DFT results

Task: estimate the PET-OMat-S (machine-learned potential) result for IrRu5 in Cmmm, #65.
Answer: shear modulus (Hill average) 187.4 GPa, Young's modulus (Hill average) 466.0 GPa, Poisson's ratio (Hill average) 0.243, longitudinal speed of sound in a polycrystal 6.311 km/s, transverse speed of sound in a polycrystal 3.675 km/s and elastic Debye temperature 504.6 K

Task: estimate the SevenNet-l3i5 (machine-learned potential) result for HfSi3S8 in C2/m, #12.
Answer: shear modulus (Hill average) 36.91 GPa, Young's modulus (Hill average) 92.48 GPa, Poisson's ratio (Hill average) 0.253, longitudinal speed of sound in a polycrystal 5.451 km/s, transverse speed of sound in a polycrystal 3.135 km/s and elastic Debye temperature 387.5 K

Q: What does PET-MAD-S 1.6+D3(BJ) (machine-learned potential) give for MgSrBa2S4 in P2/m, #10?
A: The shear modulus (Hill average) is 29.64 GPa, the Young's modulus (Hill average) is 75.08 GPa, the Poisson's ratio (Hill average) is 0.267, the longitudinal speed of sound in a polycrystal is 4.861 km/s, the transverse speed of sound in a polycrystal is 2.742 km/s and the elastic Debye temperature is 302.3 K.

Task: estimate the r²SCAN result for LuAlB2O6 in R-3.
Answer: shear modulus (Hill average) 98.27 GPa, Young's modulus (Hill average) 251.6 GPa, elastic constant C11 406.8 GPa, elastic constant C12 134.6 GPa and elastic constant C13 112.1 GPa

Task: estimate the PET-OMAD-S+D3(BJ) (machine-learned potential) result for In2CuLiSe2S2 in C2, #5.
Answer: shear modulus (Hill average) 16.92 GPa, Young's modulus (Hill average) 45.96 GPa, Poisson's ratio (Hill average) 0.358, longitudinal speed of sound in a polycrystal 3.958 km/s, transverse speed of sound in a polycrystal 1.861 km/s and elastic Debye temperature 221.9 K

Task: estimate the MACE-MPA-0 (machine-learned potential) result for Bi3Ca7O2 in I4/mmm, #139 (on the lattice of Sr7Bi3O2).
Answer: shear modulus (Hill average) 15.87 GPa, Young's modulus (Hill average) 38.52 GPa, elastic constant C11 40.80 GPa, elastic constant C12 18.29 GPa, elastic constant C13 11.52 GPa and elastic constant C33 38.40 GPa

Q: What does PET-OMat-S (machine-learned potential) give for NiCoTi2Ge2 in Pmc21, #26?
A: The shear modulus (Hill average) is 74.09 GPa, the Young's modulus (Hill average) is 191.8 GPa, the Poisson's ratio (Hill average) is 0.295, the longitudinal speed of sound in a polycrystal is 5.976 km/s, the transverse speed of sound in a polycrystal is 3.225 km/s and the elastic Debye temperature is 445.4 K.

Q: What does r²SCAN give for SnCoLa in P4/nmm, #129 (remark: doubtful)?
A: The shear modulus (Hill average) is 33.90 GPa, the Young's modulus (Hill average) is 85.33 GPa, the elastic constant C11 is 126.1 GPa, the elastic constant C12 is 32.68 GPa, the elastic constant C13 is 27.60 GPa and the elastic constant C33 is 105.0 GPa.

Q: What does PET-MAD-S 1.6 (machine-learned potential) give for IrTiSi in Pnma, #62?
A: The shear modulus (Hill average) is 97.29 GPa, the Young's modulus (Hill average) is 249.3 GPa, the Poisson's ratio (Hill average) is 0.281, the longitudinal speed of sound in a polycrystal is 5.586 km/s, the transverse speed of sound in a polycrystal is 3.082 km/s and the elastic Debye temperature is 419.4 K.

Task: estimate the r²SCAN result for Cs2TiClBr5 in I4mm.
Answer: shear modulus (Hill average) 6.47 GPa, Young's modulus (Hill average) 16.43 GPa, elastic constant C11 21.30 GPa, elastic constant C12 5.06 GPa and elastic constant C13 8.84 GPa

Q: What does CHGNet 0.3.0 (machine-learned potential) give for Cd2MgF6 in P-31m, #162?
A: The shear modulus (Hill average) is 21.45 GPa, the Young's modulus (Hill average) is 59.06 GPa, the elastic constant C11 is 117.3 GPa, the elastic constant C12 is 77.20 GPa, the elastic constant C13 is 66.53 GPa and the elastic constant C33 is 84.19 GPa.

Task: estimate the PET-OMat-S (machine-learned potential) result for Ti3Ni4 in I4/mmm (on the lattice of Ti3Pd4).
Answer: shear modulus (Hill average) 34.18 GPa, Young's modulus (Hill average) 83.66 GPa, elastic constant C11 87.89 GPa, elastic constant C12 39.24 GPa, elastic constant C13 29.83 GPa and elastic constant C33 82.21 GPa

Q: What does PET-OMat-S (machine-learned potential) give for Cs2CaCd2Te4 in C2/m?
A: The shear modulus (Hill average) is 9.48 GPa, the Young's modulus (Hill average) is 23.96 GPa, the Poisson's ratio (Hill average) is 0.264, the longitudinal speed of sound in a polycrystal is 2.473 km/s, the transverse speed of sound in a polycrystal is 1.400 km/s and the elastic Debye temperature is 135.9 K.

Q: What does PET-OMat-S (machine-learned potential) give for Fe4Pd4Co5 in I4/m?
A: The shear modulus (Hill average) is 56.78 GPa, the Young's modulus (Hill average) is 152.9 GPa, the elastic constant C11 is 219.8 GPa, the elastic constant C12 is 129.1 GPa, the elastic constant C13 is 150.3 GPa and the elastic constant C33 is 191.2 GPa.

Q: What does rev-vdW-DF2 give for H2Mn2O3 in P-3m1 (remark: not the ground state)?
A: The shear modulus (Hill average) is 23.93 GPa, the Young's modulus (Hill average) is 62.66 GPa, the elastic constant C11 is 135.0 GPa, the elastic constant C12 is 67.80 GPa, the elastic constant C13 is 17.38 GPa and the elastic constant C33 is 68.56 GPa.

Task: estimate the PET-OMAD-S (machine-learned potential) result for Pb4AuAgLa4 in Cm, #8.
Answer: shear modulus (Hill average) 17.61 GPa, Young's modulus (Hill average) 47.89 GPa, Poisson's ratio (Hill average) 0.359, longitudinal speed of sound in a polycrystal 2.864 km/s, transverse speed of sound in a polycrystal 1.342 km/s and elastic Debye temperature 146.9 K

Task: estimate the PET-OMat-S (machine-learned potential) result for MnHg4Se4Te in I-4, #82.
Answer: shear modulus (Hill average) 13.06 GPa, Young's modulus (Hill average) 35.41 GPa, elastic constant C11 55.12 GPa, elastic constant C12 31.42 GPa, elastic constant C13 36.39 GPa and elastic constant C33 50.80 GPa

Task: estimate the PET-OMAD-S (machine-learned potential) result for In3Al4AsBi6 in R3m.
Answer: shear modulus (Hill average) 20.31 GPa, Young's modulus (Hill average) 52.49 GPa, elastic constant C11 72.55 GPa, elastic constant C12 28.96 GPa, elastic constant C13 24.62 GPa and elastic constant C33 78.14 GPa

Q: What does PET-OMat-S (machine-learned potential) give for Cu3Ag2Co2 in R3m, #160?
A: The shear modulus (Hill average) is 42.25 GPa, the Young's modulus (Hill average) is 114.5 GPa, the elastic constant C11 is 216.1 GPa, the elastic constant C12 is 112.9 GPa, the elastic constant C13 is 80.43 GPa and the elastic constant C33 is 207.9 GPa.

Q: What does PET-OMat-S (machine-learned potential) give for Sr2Co3O5 in Cmmm?
A: The shear modulus (Hill average) is 39.96 GPa, the Young's modulus (Hill average) is 104.8 GPa, the Poisson's ratio (Hill average) is 0.311, the longitudinal speed of sound in a polycrystal is 5.342 km/s, the transverse speed of sound in a polycrystal is 2.797 km/s and the elastic Debye temperature is 386.1 K.

Q: What does MACE-MPA-0 (machine-learned potential) give for AlCa3NSb2 in Immm, #71?
A: The shear modulus (Hill average) is 27.94 GPa, the Young's modulus (Hill average) is 71.50 GPa, the Poisson's ratio (Hill average) is 0.280, the longitudinal speed of sound in a polycrystal is 4.707 km/s, the transverse speed of sound in a polycrystal is 2.603 km/s and the elastic Debye temperature is 302.4 K.

Q: What does rVV10 give for SnPt2S3Se3 in P3m1?
A: The shear modulus (Hill average) is 26.08 GPa, the Young's modulus (Hill average) is 66.05 GPa, the elastic constant C11 is 150.3 GPa, the elastic constant C12 is 45.12 GPa and the elastic constant C13 is 26.48 GPa.

Q: What does EAM (force field) give for Co4Fe3 in R3, #146?
A: The shear modulus (Hill average) is 44.91 GPa, the Young's modulus (Hill average) is 122.6 GPa, the elastic constant C11 is 254.6 GPa, the elastic constant C12 is 114.2 GPa, the elastic constant C13 is 85.12 GPa and the elastic constant C33 is 282.9 GPa.

Q: What does PET-OMat-S (machine-learned potential) give for ordered Mg0.25Cd0.75Se0.75Te0.25 in Amm2, #38?
A: The shear modulus (Hill average) is 14.64 GPa, the Young's modulus (Hill average) is 39.30 GPa, the Poisson's ratio (Hill average) is 0.343, the longitudinal speed of sound in a polycrystal is 3.528 km/s, the transverse speed of sound in a polycrystal is 1.727 km/s and the elastic Debye temperature is 184.4 K.